With r²SCAN, we obtain for CrCoIr6 intermetallic (space group P-6m2) a R(450 nm) of 66 %, a R(550 nm) of 66 %, a R(633 nm) of 66 % and a R(650 nm) of 65 %.
Calculations on MgAgIn (space group P-62m) with r²SCAN yield a R(450 nm) of 83 %, a R(550 nm) of 80 %, a R(633 nm) of 76 % and a R(650 nm) of 75 %.
With r²SCAN, we obtain for Ca2MgPt3Zn4 intermetallic (space group P-4m2) a R(450 nm) of 57 %, a R(550 nm) of 67 %, a R(633 nm) of 65 % and a R(650 nm) of 65 %.
Calculations on barium platinum phosphide (Ba2Pt8P) (space group Amm2) with r²SCAN yield a R(450 nm) of 51 %, a R(550 nm) of 56 %, a R(633 nm) of 57 % and a R(650 nm) of 57 %.
Calculations on Ba2Cu3Zn intermetallic (space group Fmmm) with r²SCAN yield a R(450 nm) of 48 %, a R(550 nm) of 56 %, a R(633 nm) of 60 % and a R(650 nm) of 61 %.
Calculations on cobalt selenide (Co2Se) (space group Cmcm) with r2SCAN+rVV10 yield a R(450 nm) of 51 %, a R(550 nm) of 55 %, a R(633 nm) of 56 % and a R(650 nm) of 57 %.
With r²SCAN, we obtain for Y2AgAu3 (space group P-3m1) a R(450 nm) of 43 %, a R(550 nm) of 55 %, a R(633 nm) of 58 % and a R(650 nm) of 60 %.
With r²SCAN, we obtain for Sc5Ni3 intermetallic (space group P63/mcm) a R(450 nm) of 55 %, a R(550 nm) of 55 %, a R(633 nm) of 49 % and a R(650 nm) of 49 %.
With r²SCAN, we obtain for NbV2Pt intermetallic (space group P42/mmc) a R(450 nm) of 62 %, a R(550 nm) of 64 %, a R(633 nm) of 64 % and a R(650 nm) of 65 %.
With r²SCAN, we obtain for BaMgCu (space group I4/mmm) a R(450 nm) of 58 %, a R(550 nm) of 60 %, a R(633 nm) of 69 % and a R(650 nm) of 71 %.
Calculations on magnesium gallium aluminum germanide (MgGaAlGe) (space group R3m) with r²SCAN yield a R(450 nm) of 51 %, a R(550 nm) of 45 %, a R(633 nm) of 47 % and a R(650 nm) of 48 %.
With r²SCAN, we obtain for SrAgInSn2 intermetallic (space group I-4m2) a R(450 nm) of 55 %, a R(550 nm) of 60 %, a R(633 nm) of 58 % and a R(650 nm) of 56 %.
Calculations on MgAl4 intermetallic (space group Immm) with r²SCAN yield a R(450 nm) of 89 %, a R(550 nm) of 88 %, a R(633 nm) of 88 % and a R(650 nm) of 87 %.
With r²SCAN, we obtain for BaSi6 (space group Cmcm) a R(450 nm) of 52 %, a R(550 nm) of 44 %, a R(633 nm) of 40 % and a R(650 nm) of 40 %.
Calculations on CuGe2As3 (space group Imm2) with r²SCAN yield a R(450 nm) of 44 %, a R(550 nm) of 42 %, a R(633 nm) of 40 % and a R(650 nm) of 40 %.
With r²SCAN, we obtain for Pd2PtBi4 intermetallic (space group R-3m) a R(450 nm) of 60 %, a R(550 nm) of 64 %, a R(633 nm) of 70 % and a R(650 nm) of 70 %.